DFT results

According to DFT (PBE), Ni2In-type Cu2In (constrained to the Ni2In lattice) has a mean nearest-neighbor separation of 2.539 Å and a mean radius of the first coordination shell around the copper site of 2.750 Å.
According to r2SCAN meta-GGA, Ca2CdH6 [I4/mmm, No. 139] (constrained to the Ca2HgH6 lattice) has a mean nearest-neighbor separation of 2.080 Å and an average Cd-site bond length (6 nearest neighbors) of 1.958 Å.
At the DFT (PBE) level, a freestanding sheet of TlTeCl shows a mean nearest-neighbor separation of 2.666 Å, a vertical height h between the lowest and highest atoms of 5.104 Å, a lattice parameter a of 4.576 Å, a lattice parameter b of 6.107 Å and a mean radius of the first coordination shell around the thallium site of 2.542 Å.
At the DFT (PBEsol) level, PbSnS2 [R-3m, No. 166] (constrained to the PbSnSe2 lattice) shows a mean nearest-neighbor separation of 2.998 Å and an average S-site bond length (6 nearest neighbors) of 3.013 Å.
At the DFT (PBE) level, pyrochlore Bi2Sn2O7 [Fd-3m, No. 227] ([001] axis strained by +2%, remaining dimensions unchanged) shows a mean nearest-neighbor separation of 2.170 Å, a shortest center-to-vertex distance in the Bi coordination polyhedron of 2.343 Å and a distance from bismuth to the furthest atom in its first coordination sphere of 2.650 Å.
At the DFT (PBE) level, a sheet of CoNbS4 shows a mean nearest-neighbor separation of 2.333 Å, a vertical height h between the lowest and highest atoms of 3.080 Å, a lattice parameter a of 3.359 Å, a lattice parameter b of 5.390 Å and an average Co-site bond length (6 nearest neighbors) of 2.316 Å.
At the DFT (PBE) level, a sheet of Sb2Ge2S5 shows a mean nearest-neighbor separation of 2.698 Å, a vertical height h between the lowest and highest atoms of 12.80 Å, a lattice parameter a of 3.888 Å and an average Sb-site bond length (6 nearest neighbors) of 2.788 Å.
At the DFT (PBE) level, PtAgCu2 [R-3m, No. 166] ([0001] axis strained by +1.6%, remaining dimensions unchanged) shows a mean nearest-neighbor separation of 2.717 Å, a shortest center-to-vertex distance in the Pt coordination polyhedron of 2.686 Å and a distance from platinum to the furthest atom in its first coordination sphere of 2.768 Å.
At the r2SCAN meta-GGA level, a freestanding sheet of SnAsSe (constrained to the GeAsSe lattice) shows a mean nearest-neighbor separation of 2.490 Å, a vertical height h between the lowest and highest atoms of 3.746 Å and an average Sn-site bond length (4 nearest neighbors) of 2.561 Å.
At the DFT-LDA level, LuIn2GaO6 [R3, No. 146] (constrained to the ScIn2GaO6 lattice) shows a mean nearest-neighbor separation of 2.013 Å and an average Lu-site bond length (6 nearest neighbors) of 2.166 Å.
At the DFT (PBE) level, CsK3Cl4 [Pm-3m] (+1.6% biaxial strain in the (001) plane, other dimensions held) shows a mean nearest-neighbor separation of 3.308 Å, a shortest center-to-vertex distance in the Cl coordination polyhedron of 3.308 Å and a distance from chlorine to the furthest atom in its first coordination sphere of 3.360 Å.
According to DFT (PBE), ordered CuZnAs0.25P0.75 [P-43m, No. 215] (+3% (001) biaxial strain, out-of-plane dimension fixed) has a mean nearest-neighbor separation of 2.502 Å and a distance from copper to the furthest atom in its first coordination sphere of 3.077 Å.